r2SCAN predicts that LaYO2(CN2) (space group #156) has an rms displacement of O along c at 298 K of 0.089 Å, an rms vibrational amplitude of oxygen in a direction perpendicular to c at 298 K of 0.087 Å, an rms displacement of N along c at 298 K of 0.083 Å and an rms vibrational amplitude of nitrogen in a direction perpendicular to c at 298 K of 0.120 Å.
r2SCAN predicts that CuGeON (space group #26) has an rms displacement of O along the a axis at 298 K of 0.117 Å, a root mean square displacement (RMSD) of O along the crystallographic b axis at 298 K of 0.083 Å, an rms displacement of O along c at 298 K of 0.083 Å, an rms displacement of N along the a axis at 298 K of 0.072 Å, a root mean square displacement (RMSD) of N along the crystallographic b axis at 298 K of 0.070 Å and an rms displacement of N along c at 298 K of 0.083 Å.
r2SCAN gives GdY15O24 (gadolinium yttrium oxide) (space group #5) an rms displacement of Gd along the a axis at 298 K of 0.064 Å, a root mean square displacement (RMSD) of Gd along the crystallographic b axis at 298 K of 0.062 Å, an rms displacement of Gd along c at 298 K of 0.062 Å, an rms displacement of Y along the a axis at 298 K of 0.063 Å, a root mean square displacement (RMSD) of Y along the crystallographic b axis at 298 K of 0.063 Å and an rms displacement of Y along c at 298 K of 0.063 Å.
r2SCAN gives ordered Hg0.5Zn0.5S (space group #122) an rms displacement of Hg along c at 298 K of 0.166 Å, an rms vibrational amplitude of mercury in a direction perpendicular to c at 298 K of 0.149 Å, an rms displacement of Zn along c at 298 K of 0.114 Å, an rms vibrational amplitude of zinc in a direction perpendicular to c at 298 K of 0.115 Å, an rms displacement of S along c at 298 K of 0.109 Å and an rms vibrational amplitude of sulfur in a direction perpendicular to c at 298 K of 0.107 Å.
r2SCAN+rVV10 predicts that PtAu2F8 (space group P-1) has an rms displacement of F along the a axis at 298 K of 0.128 Å, a root mean square displacement (RMSD) of F along the crystallographic b axis at 298 K of 0.138 Å and an rms displacement of F along c at 298 K of 0.137 Å.
r2SCAN+U predicts that 12R-Ba4CeMn3O12 has an rms displacement of O along c at 298 K of 0.095 Å and an rms vibrational amplitude of oxygen in a direction perpendicular to c at 298 K of 0.093 Å.
r2SCAN+rVV10 predicts that C2H7GdO8S (space group #2) has an rms displacement of Gd along the a axis at 298 K of 0.078 Å, a root mean square displacement (RMSD) of Gd along the crystallographic b axis at 298 K of 0.079 Å, an rms displacement of Gd along c at 298 K of 0.085 Å, an rms displacement of H along the a axis at 298 K of 0.220 Å, a root mean square displacement (RMSD) of H along the crystallographic b axis at 298 K of 0.252 Å and an rms displacement of H along c at 298 K of 0.223 Å.
r2SCAN gives TiAu4 (space group I4/m) an rms displacement of Ti along c at 298 K of 0.077 Å, an rms vibrational amplitude of titanium in a direction perpendicular to c at 298 K of 0.081 Å, an rms displacement of Au along c at 298 K of 0.083 Å and an rms vibrational amplitude of gold in a direction perpendicular to c at 298 K of 0.085 Å.
r2SCAN predicts that Hf5Te4 (space group I4/m) has an rms displacement of Hf along c at 298 K of 0.086 Å, an rms vibrational amplitude of hafnium in a direction perpendicular to c at 298 K of 0.076 Å, an rms displacement of Te along c at 298 K of 0.078 Å and an rms vibrational amplitude of tellurium in a direction perpendicular to c at 298 K of 0.082 Å.
r2SCAN+U predicts that Ca2CrSbO6 (space group #11) has an rms displacement of Sb along the a axis at 298 K of 0.050 Å, a root mean square displacement (RMSD) of Sb along the crystallographic b axis at 298 K of 0.049 Å, an rms displacement of Sb along c at 298 K of 0.049 Å, an rms displacement of O along the a axis at 298 K of 0.076 Å, a root mean square displacement (RMSD) of O along the crystallographic b axis at 298 K of 0.079 Å and an rms displacement of O along c at 298 K of 0.077 Å.
r2SCAN+rVV10 gives Ba2GeAs2 (space group #14) an rms displacement of Ba along the a axis at 298 K of 0.110 Å, a root mean square displacement (RMSD) of Ba along the crystallographic b axis at 298 K of 0.105 Å, an rms displacement of Ba along c at 298 K of 0.105 Å, an rms displacement of Ge along the a axis at 298 K of 0.101 Å, a root mean square displacement (RMSD) of Ge along the crystallographic b axis at 298 K of 0.110 Å and an rms displacement of Ge along c at 298 K of 0.097 Å.
r2SCAN gives MgNi3B2 (magnesium nickel boride) (space group #181) an rms displacement of Mg along c at 298 K of 0.084 Å, an rms vibrational amplitude of magnesium in a direction perpendicular to c at 298 K of 0.083 Å, an rms displacement of Ni along c at 298 K of 0.063 Å, an rms vibrational amplitude of nickel in a direction perpendicular to c at 298 K of 0.064 Å, an rms displacement of B along c at 298 K of 0.067 Å and an rms vibrational amplitude of boron in a direction perpendicular to c at 298 K of 0.076 Å.
r2SCAN gives α-PbO2 (space group #60) an rms displacement of Pb along the a axis at 298 K of 0.072 Å, a root mean square displacement (RMSD) of Pb along the crystallographic b axis at 298 K of 0.073 Å, an rms displacement of Pb along c at 298 K of 0.069 Å, an rms displacement of O along the a axis at 298 K of 0.099 Å, a root mean square displacement (RMSD) of O along the crystallographic b axis at 298 K of 0.095 Å and an rms displacement of O along c at 298 K of 0.090 Å.
r2SCAN gives BaSnSi2O6 (space group #63) an rms displacement of Si along the a axis at 298 K of 0.072 Å, a root mean square displacement (RMSD) of Si along the crystallographic b axis at 298 K of 0.075 Å, an rms displacement of Si along c at 298 K of 0.067 Å, an rms displacement of O along the a axis at 298 K of 0.100 Å, a root mean square displacement (RMSD) of O along the crystallographic b axis at 298 K of 0.102 Å and an rms displacement of O along c at 298 K of 0.101 Å.
r2SCAN+U+rVV10 gives Cs3Cr2Cl9 (space group P63/mmc) an rms displacement of Cs along c at 298 K of 0.158 Å, an rms vibrational amplitude of cesium in a direction perpendicular to c at 298 K of 0.148 Å, an rms displacement of Cr along c at 298 K of 0.125 Å, an rms vibrational amplitude of chromium in a direction perpendicular to c at 298 K of 0.122 Å, an rms displacement of Cl along c at 298 K of 0.146 Å and an rms vibrational amplitude of chlorine in a direction perpendicular to c at 298 K of 0.143 Å.
r2SCAN gives KAlF4 (space group P21/m) an rms displacement of K along the a axis at 298 K of 0.143 Å, a root mean square displacement (RMSD) of K along the crystallographic b axis at 298 K of 0.108 Å, an rms displacement of K along c at 298 K of 0.119 Å, an rms displacement of Al along the a axis at 298 K of 0.090 Å, a root mean square displacement (RMSD) of Al along the crystallographic b axis at 298 K of 0.069 Å and an rms displacement of Al along c at 298 K of 0.078 Å.
r2SCAN+rVV10 predicts that MgCl2·2H2O (space group #12) has an rms displacement of H along the a axis at 298 K of 0.233 Å, a root mean square displacement (RMSD) of H along the crystallographic b axis at 298 K of 0.175 Å, an rms displacement of H along c at 298 K of 0.231 Å, an rms displacement of Cl along the a axis at 298 K of 0.129 Å, a root mean square displacement (RMSD) of Cl along the crystallographic b axis at 298 K of 0.151 Å and an rms displacement of Cl along c at 298 K of 0.125 Å.
r2SCAN+rVV10 gives AgGaSnS4 (silver gallium tin sulfide) (space group #82) an rms displacement of S along c at 298 K of 0.127 Å and an rms vibrational amplitude of sulfur in a direction perpendicular to c at 298 K of 0.120 Å.
r2SCAN gives SrYCuSe2S (space group #63) an rms displacement of Cu along the a axis at 298 K of 0.130 Å, a root mean square displacement (RMSD) of Cu along the crystallographic b axis at 298 K of 0.116 Å, an rms displacement of Cu along c at 298 K of 0.108 Å, an rms displacement of Se along the a axis at 298 K of 0.088 Å, a root mean square displacement (RMSD) of Se along the crystallographic b axis at 298 K of 0.090 Å and an rms displacement of Se along c at 298 K of 0.099 Å.
r2SCAN+U predicts that FeAlTeO6 (space group P-31c) has an rms displacement of Fe along c at 298 K of 0.061 Å, an rms vibrational amplitude of iron in a direction perpendicular to c at 298 K of 0.064 Å, an rms displacement of Al along c at 298 K of 0.068 Å, an rms vibrational amplitude of aluminum in a direction perpendicular to c at 298 K of 0.055 Å, an rms displacement of Te along c at 298 K of 0.053 Å and an rms vibrational amplitude of tellurium in a direction perpendicular to c at 298 K of 0.046 Å.
r2SCAN predicts that AgCu2PS4 (space group #121) has an rms displacement of Ag along c at 298 K of 0.158 Å, an rms vibrational amplitude of silver in a direction perpendicular to c at 298 K of 0.158 Å, an rms displacement of Cu along c at 298 K of 0.134 Å, an rms vibrational amplitude of copper in a direction perpendicular to c at 298 K of 0.132 Å, an rms displacement of P along c at 298 K of 0.085 Å and an rms vibrational amplitude of phosphorus in a direction perpendicular to c at 298 K of 0.084 Å.
r2SCAN predicts that NdCrOSe2 (space group #12) has an rms displacement of Nd along the a axis at 298 K of 0.081 Å, a root mean square displacement (RMSD) of Nd along the crystallographic b axis at 298 K of 0.066 Å, an rms displacement of Nd along c at 298 K of 0.074 Å, an rms displacement of Cr along the a axis at 298 K of 0.068 Å, a root mean square displacement (RMSD) of Cr along the crystallographic b axis at 298 K of 0.071 Å and an rms displacement of Cr along c at 298 K of 0.074 Å.
r2SCAN gives tetragonal Mo5Si3 (space group #140) an rms displacement of Mo along c at 298 K of 0.056 Å, an rms vibrational amplitude of molybdenum in a direction perpendicular to c at 298 K of 0.055 Å, an rms displacement of Si along c at 298 K of 0.072 Å and an rms vibrational amplitude of silicon in a direction perpendicular to c at 298 K of 0.059 Å.
r2SCAN predicts that Sr3(BO3)2 (space group R-3c) has an rms displacement of Sr along c at 298 K of 0.112 Å, an rms vibrational amplitude of strontium in a direction perpendicular to c at 298 K of 0.083 Å, an rms displacement of B along c at 298 K of 0.106 Å, an rms vibrational amplitude of boron in a direction perpendicular to c at 298 K of 0.083 Å, an rms displacement of O along c at 298 K of 0.140 Å and an rms vibrational amplitude of oxygen in a direction perpendicular to c at 298 K of 0.088 Å.
r2SCAN gives La3BeScS7 (lanthanum beryllium scandium sulfide) (space group #173) an rms displacement of La along c at 298 K of 0.108 Å, an rms vibrational amplitude of lanthanum in a direction perpendicular to c at 298 K of 0.090 Å, an rms displacement of Be along c at 298 K of 0.096 Å, an rms vibrational amplitude of beryllium in a direction perpendicular to c at 298 K of 0.106 Å, an rms displacement of Sc along c at 298 K of 0.077 Å and an rms vibrational amplitude of scandium in a direction perpendicular to c at 298 K of 0.091 Å.
r2SCAN gives Ba4Cu2Sc2O9 (barium copper scandium oxide) (space group #69) an rms displacement of Ba along the a axis at 298 K of 0.089 Å, a root mean square displacement (RMSD) of Ba along the crystallographic b axis at 298 K of 0.087 Å, an rms displacement of Ba along c at 298 K of 0.079 Å, an rms displacement of Cu along the a axis at 298 K of 0.095 Å, a root mean square displacement (RMSD) of Cu along the crystallographic b axis at 298 K of 0.078 Å and an rms displacement of Cu along c at 298 K of 0.068 Å.
r2SCAN predicts that In2SiO5 (space group #58) has an rms displacement of In along the a axis at 298 K of 0.080 Å, a root mean square displacement (RMSD) of In along the crystallographic b axis at 298 K of 0.070 Å, an rms displacement of In along c at 298 K of 0.068 Å, an rms displacement of Si along the a axis at 298 K of 0.069 Å, a root mean square displacement (RMSD) of Si along the crystallographic b axis at 298 K of 0.062 Å and an rms displacement of Si along c at 298 K of 0.068 Å.
r2SCAN+rVV10 predicts that Mg2Al2S5 (magnesium aluminum sulfide) (space group #164) has an rms displacement of Mg along c at 298 K of 0.108 Å, an rms vibrational amplitude of magnesium in a direction perpendicular to c at 298 K of 0.101 Å, an rms displacement of Al along c at 298 K of 0.098 Å, an rms vibrational amplitude of aluminum in a direction perpendicular to c at 298 K of 0.091 Å, an rms displacement of S along c at 298 K of 0.096 Å and an rms vibrational amplitude of sulfur in a direction perpendicular to c at 298 K of 0.094 Å.
r2SCAN gives Na3AgS2 (sodium silver sulfide) (space group #72) an rms displacement of Na along the a axis at 298 K of 0.142 Å, a root mean square displacement (RMSD) of Na along the crystallographic b axis at 298 K of 0.146 Å, an rms displacement of Na along c at 298 K of 0.138 Å, an rms displacement of Ag along the a axis at 298 K of 0.135 Å, a root mean square displacement (RMSD) of Ag along the crystallographic b axis at 298 K of 0.131 Å and an rms displacement of Ag along c at 298 K of 0.236 Å.
r2SCAN+rVV10 predicts that ZrTe3 (space group P21/m) has an rms displacement of Zr along the a axis at 298 K of 0.088 Å, a root mean square displacement (RMSD) of Zr along the crystallographic b axis at 298 K of 0.082 Å, an rms displacement of Zr along c at 298 K of 0.089 Å, an rms displacement of Te along the a axis at 298 K of 0.091 Å, a root mean square displacement (RMSD) of Te along the crystallographic b axis at 298 K of 0.101 Å and an rms displacement of Te along c at 298 K of 0.107 Å.
r2SCAN+U predicts that orthorhombic YFeO3 has an rms displacement of Y along the a axis at 298 K of 0.063 Å, a root mean square displacement (RMSD) of Y along the crystallographic b axis at 298 K of 0.073 Å, an rms displacement of Y along c at 298 K of 0.070 Å, an rms displacement of Fe along the a axis at 298 K of 0.063 Å, a root mean square displacement (RMSD) of Fe along the crystallographic b axis at 298 K of 0.061 Å and an rms displacement of Fe along c at 298 K of 0.063 Å.
r2SCAN predicts that AgInW2O8 (silver indium tungsten oxide) (space group #13) has an rms displacement of W along the a axis at 298 K of 0.075 Å, a root mean square displacement (RMSD) of W along the crystallographic b axis at 298 K of 0.070 Å, an rms displacement of W along c at 298 K of 0.063 Å, an rms displacement of O along the a axis at 298 K of 0.093 Å, a root mean square displacement (RMSD) of O along the crystallographic b axis at 298 K of 0.092 Å and an rms displacement of O along c at 298 K of 0.088 Å.